Calculated properties

When a 2D sheet of tungsten molybdenum sulfide (WMoS4) in Cmm2 (2-layer-thick film) is calculated with r2SCAN+D3(BJ), the ionization potential is 5.61 eV.
When a (100)-oriented PtCs2F4Cl2 surface in I4/mmm (film thickness 13.9 Å) is calculated with DFT-PBEsol, the ionization potential is 6.64 eV.